{"compound": "gas-phase ligand exchange between Al(CH₃)₂Cl and GeH₄ to form AlH(CH₃)Cl and GeH₃CH₃", "method": "PW6B95-D3(BJ)//ωB97X-D3(BJ)", "remark": "not checked against measurements", "enthalpy change of the reaction at 298 K [kJ mol⁻¹]": 21.2}
{"compound": "the gas-phase abstraction Pt(CH3)2(cod) + F → Pt(cyclo[CH2CH2CHCHCH2CHCHCH])(CH3)2 + HF", "system": "cod: 1,5-cyclooctadiene", "method": "PW6B95-D3(BJ)//ωB97X-D3(BJ)", "remark": "the same calculation in ωB97M-V missed its lab check on transition metals' reaction enthalpies", "enthalpy change of the reaction at 298 K [kJ mol⁻¹]": -195.2}
{"compound": "gas-phase ligand exchange between Co(CH₂CHCH₂)(CO)₃ and SiCl₄ to form CoCl(CO)₃ and SiCl₃CH₂CHCH₂", "method": "r2SCAN-D4//ωB97X-D3(BJ)", "remark": "not checked against measurements", "enthalpy change of the reaction at 298 K [kJ mol⁻¹]": 65.8}
{"compound": "gas-phase ligand exchange between VCl₄ and Si₂H₆ to form VHCl₃ and SiH₃SiH₂Cl", "method": "ωB97M-V//ωB97X-D3(BJ)", "remark": "not checked against measurements", "enthalpy change of the reaction at 298 K [kJ mol⁻¹]": 34.6, "reaction free energy ΔG at 100 °C and 1 bar [kJ mol⁻¹]": 18.3, "reaction free energy ΔG at 200 °C and 1 bar [kJ mol⁻¹]": 14.1, "reaction free energy ΔG at 300 °C and 1 bar [kJ mol⁻¹]": 9.9, "reaction free energy ΔG at 400 °C and 1 bar [kJ mol⁻¹]": 5.7}
{"compound": "gas-phase protolysis Cu(dmap)2 + (CH3)2NNH2 → Cu(CH3N(CH3)NH)(dmap) + Hdmap", "system": "Hdmap: 1-dimethylamino-2-propanol, dmap: 1-dimethylamino-2-propoxide", "method": "ωB97M-V//ωB97X-D3(BJ)", "remark": "this method missed its lab check on transition metals' reaction enthalpies", "enthalpy change of the reaction at 298 K [kJ mol⁻¹]": 87.0, "reaction free energy ΔG at 100 °C and 1 bar [kJ mol⁻¹]": 73.8, "reaction free energy ΔG at 200 °C and 1 bar [kJ mol⁻¹]": 70.8, "reaction free energy ΔG at 300 °C and 1 bar [kJ mol⁻¹]": 67.7, "reaction free energy ΔG at 400 °C and 1 bar [kJ mol⁻¹]": 64.7}
{"compound": "gas-phase reaction MoOF4 + Si(OCH3)(OSiH3)3 → Mo(OSi(OSiH3)3)(CH3O)F4", "system": "second reactant: a molecular model of a methoxy group; surface modeled: silica", "method": "PW6B95-D3(BJ)//ωB97X-D3(BJ) (ωB97X-V for some structures)", "remark": "not checked against measurements", "enthalpy change of the reaction at 298 K [kJ mol⁻¹]": -36.2}
{"compound": "gas-phase abstraction from AlH(CH₃)₂ by atomic bromine to form AlH(CH₂)(CH₃) and HBr", "method": "CCSD(T)//ωB97X-D3(BJ)", "enthalpy change of the reaction at 298 K [kJ mol⁻¹]": 42.4}
{"compound": "gas-phase reaction Mo(CH₃O)₂Cl₂ + CH₃OH → Mo(CH₃O)₃Cl + HCl", "method": "ωB97M-V//ωB97X-D3(BJ)", "remark": "this method missed its lab check on transition metals' reaction enthalpies", "enthalpy change of the reaction at 298 K [kJ mol⁻¹]": 21.2, "reaction free energy ΔG at 100 °C and 1 bar [kJ mol⁻¹]": 31.1, "reaction free energy ΔG at 200 °C and 1 bar [kJ mol⁻¹]": 34.2, "reaction free energy ΔG at 300 °C and 1 bar [kJ mol⁻¹]": 37.1, "reaction free energy ΔG at 400 °C and 1 bar [kJ mol⁻¹]": 40.1}
{"compound": "gas-phase ligand exchange WOCl₄ + CH₃C(O)OH → WO(CH₃C(O)O)Cl₃ + HCl", "method": "r2SCAN-D4//ωB97X-D3(BJ)", "remark": "the same calculation in ωB97M-V missed its lab check on transition metals' reaction enthalpies", "enthalpy change of the reaction at 298 K [kJ mol⁻¹]": -18.3}
{"compound": "gas-phase ligand exchange between SiHCl₃ and BBr₃ to form SiBrCl₃ and BHBr₂", "method": "r2SCAN-D4//ωB97X-D3(BJ)", "remark": "not checked against measurements", "enthalpy change of the reaction at 298 K [kJ mol⁻¹]": -16.0}
{"compound": "gas-phase protolysis Cu(acac)2 + (CH3)2NNH2 → Cu(CH3N(CH3)NH)(acac) + Hacac", "system": "Hacac: acetylacetone (enol), acac: acetylacetonate", "method": "ωB97M-V//ωB97X-D3(BJ)", "remark": "this method missed its lab check on transition metals' reaction enthalpies", "enthalpy change of the reaction at 298 K [kJ mol⁻¹]": 68.2, "reaction free energy ΔG at 100 °C and 1 bar [kJ mol⁻¹]": 52.4, "reaction free energy ΔG at 200 °C and 1 bar [kJ mol⁻¹]": 48.4, "reaction free energy ΔG at 300 °C and 1 bar [kJ mol⁻¹]": 44.5, "reaction free energy ΔG at 400 °C and 1 bar [kJ mol⁻¹]": 40.7}
{"compound": "gas-phase reaction Rh(CH₃O)Cl₂ + CH₃OH → Rh(CH₃O)₂Cl + HCl", "method": "CCSD(T)//ωB97X-D3(BJ)", "remark": "the same calculation in ωB97M-V missed its lab check on transition metals' reaction enthalpies", "enthalpy change of the reaction at 298 K [kJ mol⁻¹]": 22.1}
{"compound": "gas-phase protolysis Ir(acac)(CO)2 + (CH3)3CNH2 → Ir((CH3)3CNH)(CO)2 + Hacac", "system": "Hacac: acetylacetone (enol), acac: acetylacetonate", "method": "r2SCAN-D4//ωB97X-D3(BJ)", "remark": "the same calculation in ωB97M-V missed its lab check on transition metals' reaction enthalpies", "enthalpy change of the reaction at 298 K [kJ mol⁻¹]": 116.0}
{"compound": "gas-phase ligand exchange between GaHF₂ and BH₃ to form GaH₂F and BH₂F", "method": "PBE0-D3(BJ)//ωB97X-D3(BJ)", "remark": "not checked against measurements", "enthalpy change of the reaction at 298 K [kJ mol⁻¹]": -64.5}
{"compound": "gas-phase reaction WO(NH₂)₃Cl + NH₃ → WO(NH₂)₄ + HCl", "method": "PW6B95-D3(BJ)//ωB97X-D3(BJ)", "remark": "the same calculation in ωB97M-V missed its lab check on transition metals' reaction enthalpies", "enthalpy change of the reaction at 298 K [kJ mol⁻¹]": 100.4}
{"compound": "gas-phase reaction BH₂Br + H₂ → BH₃ + HBr", "method": "PBE0-D3(BJ)//ωB97X-D3(BJ)", "enthalpy change of the reaction at 298 K [kJ mol⁻¹]": 80.0}